Within HSE, Ca₅MgTe₅S (space group Cm) (remark: doubtful: it includes the strain energy of another functional's geometry) is found to have an alloy formation enthalpy from the C2/m parent compounds Ca₅MgS₆ and Ca₅MgTe₆ of 31.70 meV per atom.